{"compound": "rhombohedral ordered In0.5Al1.5O3", "space_group": "R3", "method": "PBE", "remark": "doubtful: it includes the strain energy of another functional's geometry", "heat of formation [eV/atom]": -2.55}
{"compound": "ZnSnO3", "space_group": "Pnma", "method": "r2SCAN", "heat of formation [eV/atom]": -1.70}